[PET-OMat-S (machine-learned potential)] TaCrGe (space group P-62m) (remark: without LO-TO splitting): top optical phonon = 340 cm-1
[SevenNet-l3i5+D3(BJ) (machine-learned potential)] COSe (space group R3m), (10-10)-plane biaxial strain: +1.5% (remark: without LO-TO splitting): top optical phonon = 2061 cm-1
[SevenNet-l3i5 (machine-learned potential)] ZrAgF6 (space group Fm-3m) (remark: without LO-TO splitting): top optical phonon = 647 cm-1
[N12] SrOs2O6 (space group P6_3/mcm) (remark: without LO-TO splitting): top optical phonon = 668 cm-1